## AgCl$_6$InRb$_2$ double perovskite
PET-MAD-S 1.6+D3(BJ) (machine-learned potential) results
volume: 27.7 Å³/atom

## GeSi2N4 in Pm, -1.5% uniaxial strain along [010]
DFT (PBEsol) results
longest distance from Si to its first shell of neighbours: 1.757 Å
mean transverse strain: 0.292 %